Calculated properties

According to r²SCAN, Cu5Sn2S7 (C2) has a bulk elastic modulus of 78 GPa.

According to r²SCAN, Mn<sub>2</sub>CoAu (P4/nmm, no. 129) has a mass per unit volume of 10.78 g/cm3, an E<sub>hull</sub> (compound itself excluded from the hull) of 52 meV/atom, an E<sub>coh</sub> of 3.87 eV/atom and an electronic density of states at the Fermi level N(E<sub>F</sub>) of 0.31 per eV per atom.

At the r²SCAN, over all directions level, LuCuO<sub>2</sub> (R-3m, no. 166) shows an average electron effective mass of 0.70 m₀.

According to r²SCAN, CaRh3Ga2 (P6/mmm) has a mass per unit volume of 7.91 g/cm3, an E<sub>hull</sub> (compound itself excluded from the hull) of 3 meV/atom, an E<sub>coh</sub> of 4.71 eV/atom and an electronic density of states at the Fermi level N(E<sub>F</sub>) of 0.50 per eV per atom.

At the r²SCAN level, Na2La2Mn2AlO10 (I4/mmm) shows an E<sub>form</sub> of -2.66 eV/atom.

At the r²SCAN+rVV10 level, Be(HCO<sub>3</sub>)<sub>2</sub> (P4<sub>1</sub>22, no. 91) shows a mean atomic volume of 9.8 Å³/atom.

According to the study of a defect (r²SCAN, against HSE06's band edges), H<sub>i</sub> in BeSiAs<sub>2</sub> (P-4m2, no. 115) has a defect formation energy at mid-gap under the most favorable growth conditions of 2.00 eV.

At the r²SCAN+rVV10 level, CoZn<sub>3</sub> (Pm-3m, no. 221) shows an E<sub>form</sub> of -0.02 eV/atom.

At the HSE level, a neutral O vacancy in NbO(AsO4) (P4/n) shows a vacancy-induced Δμ<sub>tot</sub> of 0.00 μB.

According to r²SCAN, Ag2MgSn3Se2S6 (R-3m) has a calculated energy gap of 0.77 eV.

At the r²SCAN level, BaTi<sub>10</sub>Ga<sub>26</sub>O<sub>5</sub> (I4/mmm, no. 139) shows an E<sub>form</sub> of -0.87 eV/atom.

At the r²SCAN level, Ir<sub>28</sub>Zn<sub>28</sub>B (P3, no. 143) shows a mean atomic volume of 13.8 Å³/atom.

At the r²SCAN level, Sc<sub>3</sub>W<sub>2</sub>Si<sub>4</sub> (P4<sub>1</sub>2<sub>1</sub>2, no. 92) shows a bulk elastic modulus of 159 GPa.

At the r²SCAN level, Sc2HfFe5Co (P-3m1) shows a maximum local magnetic moment of 2.61 μB, a volume magnetization μ<sub>0M</sub> of 0.93 T, a spin polarization ratio at the Fermi energy (absolute value) of 8 % and an energy of the lowest non-ferromagnetic order relative to the ferromagnetic state of 59 meV per magnetic atom.

According to r²SCANh, Ag<sub>13</sub>CuIn<sub>7</sub>Ga<sub>7</sub>O<sub>28</sub> (P3, no. 143) has a magnetization M of 0.00 μB per atom.

According to r²SCAN, a (104)-oriented CaPd<sub>2</sub>Ga<sub>2</sub> surface (I4/mmm, no. 139) has a surface energy γ of 1.03 J/m².

At the r²SCAN level, Ag<sub>i</sub> in Mg<sub>10</sub>GeTe<sub>12</sub> (P3, no. 143) (remark: in a cell of 23 atoms) shows an excess volume of the cell with one added Ag atom over the pristine cell of 20.6 Å3.

According to r²SCAN, SnGe<sub>2</sub> (Imm2, no. 44) has a bulk elastic modulus of 59 GPa.

At the GGA-PBEsol level, Hf<sub>11</sub>Ti<sub>35</sub>VSi (Pm, no. 6) shows a magnetization M of 0.00 μB per atom.

At the r²SCAN+rVV10 level, Ca<sub>5</sub>Bi<sub>2</sub>Se<sub>2</sub> (C2/m, no. 12) shows a calculated energy gap of 0.17 eV.

According to r²SCAN, Lu<sub>7</sub>ZrNiCuGe<sub>6</sub> (P-1, no. 2) has a bulk elastic modulus of 95 GPa.

According to evGW0 from r²SCAN, BaAl<sub>2</sub>Se<sub>4</sub> (Cccm, no. 66) has an E<sub>g</sub>^dir (evGW₀) of 5.08 eV.

At the r²SCAN+U level, Ti<sub>3</sub>O<sub>4</sub> (P1, no. 1) shows a mean atomic volume of 10.9 Å³/atom.

At the r²SCAN level, a (001)-oriented LuCo<sub>2</sub>P<sub>2</sub> surface (I4/mmm, no. 139) shows an electron work function of 3.04 eV.